| Formula | Space group | System | Theory | avg. NN distance rNN [Å] | Average Cu-site bond length (14 nearest neighbors) [Å] |
|---|---|---|---|---|---|
| CuW | Cmmm, orthorhombic | with the lattice vectors of WAg | GGA-PBEsol | 2.664 | 2.945 |